[PET-OMat-S (machine-learned potential)] Nb2Sn2Te5SSe2 (Cm, monoclinic) (remark: doubtful: it includes the strain energy of another functional's geometry): energy of formation = -0.35 eV/atom
[rVV10] CrMn3Te8 (R-3m): energy of formation = -0.16 eV/atom
[N12] Y2Ni3Cu (P63/mmc) (remark: doubtful: it includes the strain energy of another functional's geometry): energy of formation = -0.33 eV/atom
[GGA-PBEsol] Zn2GeSiAs4 (P1, triclinic): energy of formation = -0.10 eV/atom
[SOGGA11] Mg6ZrSc7 (Amm2): energy of formation = -0.04 eV/atom
[HSE] Hf5Al (P-62m, hexagonal) (remark: doubtful: it includes the strain energy of another functional's geometry): energy of formation = -0.12 eV/atom
[BEEF-vdW] MgLaIrGe2 (I-4m2, tetragonal) (remark: doubtful: it includes the strain energy of another functional's geometry): energy of formation = -0.63 eV/atom
[MACE-MPA-0+D3(BJ) (machine-learned potential)] Ga4SnSb2Te (Fmm2, orthorhombic): energy of formation = -0.10 eV/atom
[BEEF-vdW] Be2Zn2Te3S (Cm, monoclinic): energy of formation = -0.42 eV/atom
[optB88-vdW] CaPdAs2 (Cmcm, orthorhombic) (remark: doubtful: it includes the strain energy of another functional's geometry): energy of formation = -0.67 eV/atom
[GGA-PBEsol] Be2SnPbPAs3 (P1, triclinic): energy of formation = -0.09 eV/atom
[GGA-PBEsol] Rb2OsO2F4 (C2/m, monoclinic): energy of formation = -2.07 eV/atom